DFT results

[r2SCAN+rVV10] hydroxylated Al2O3(0001) of the α phase, with 15.3 bridging OH groups per nm², reaction O-H* + TiBr4 → O-TiBr3* + HBr (first ligand exchange), cell area 1.37 nm²: length of the newly formed Ti–O bond in the product = 1.82 Å